FeCoNi2 (P-3m1) was studied in PET-OMat-S (machine-learned potential), where its bulk modulus equals 174 GPa.